First-principles data

At the DFT-HSE06 level, the (10-1) surface plane of BaSeO<sub>3</sub> (barium selenite) (P2<sub>1</sub>/m) (Se-terminated, with 2 O beneath, from the bulk band edges) shows an electron affinity of 1.34 eV.
At the DFT-r2SCAN level, a neutral S vacancy in pyrite-type NiS2 (Pa-3) (S-rich) shows a formation energy of 1.69 eV.